Computed values

formula, system, theory, remark, result
bare (111)-oriented rhodium surface, "Ti atom (bonded to 4 Cl, and to Rh of the surface) of intact adsorbed TiCl4, at a coverage of 1.01/nm²", r2SCAN+rVV10, -, shortest Ti-Cl bond distance 2.39 Å; longest Ti-Cl bond distance 2.46 Å; distance from adsorbate Ti to the bonded surface Rh atom 2.12 Å; vertical position with respect to the top non-H surface atom prior to adsorption 2.1 Å
Ir(111)-(2×2) with 0.25 ML of O in fcc sites, "Ti atom (bonded to 4 Cl, and to O of the surface) of intact adsorbed TiCl4, at a coverage of 0.98/nm²", r2SCAN+rVV10, -, shortest Ti-Cl bond distance 2.19 Å; longest Ti-Cl bond distance 2.46 Å; distance from adsorbate Ti to the bonded surface O atom 1.97 Å; vertical position with respect to the top non-H surface atom prior to adsorption 1.5 Å
bare (110)-oriented molybdenum surface, "Ti atom (bonded to 4 Cl, and to 2 Mo of the surface) of intact adsorbed TiCl4, at a coverage of 0.89/nm²", r2SCAN+rVV10, "partly dissociated, with a bond stretched by over 18%; at best metastable, as a reacted form is lower", shortest Ti-Cl bond distance 2.38 Å; longest Ti-Cl bond distance 2.60 Å; distance from adsorbate Ti to the bonded surface Mo atom 2.56 Å; vertical position with respect to the top non-H surface atom prior to adsorption 2.1 Å
"TiN(111), with a full layer of NH in the places of the next N", "Ti atom (in Cl3Ti; bonded to 3 Cl, and to 3 N of the surface) of the adsorbed product of the step N-H* + TiCl4 → N-TiCl3* + HCl, coverage 1.08 per nm²", r2SCAN+rVV10, an idealized termination; the product may have lower forms, shortest Ti-Cl bond distance 2.31 Å; longest Ti-Cl bond distance 2.43 Å; closest Ti–N contact distance to the surface 1.95 Å; Ti-N bond length to surface (max) 2.21 Å; vertical position with respect to the top non-H surface atom prior to adsorption 1.4 Å
bare (0001)-oriented ruthenium surface, "Ti atom (in Cl2Ti; bonded to 2 Cl, and to 4 Ru of the surface) of the adsorbed product of the step TiCl3* → TiCl2* + Cl* (earlier: TiCl4 dissociates at its bond to Cl), at a coverage of 0.99/nm²", r2SCAN+rVV10, the product may have lower forms, shortest Ti-Cl bond distance 2.33 Å; longest Ti-Cl bond distance 2.34 Å; closest Ti–Ru contact distance to the surface 2.36 Å; Ti-Ru bond length to surface (max) 3.00 Å; vertical position with respect to the top non-H surface atom prior to adsorption 1.9 Å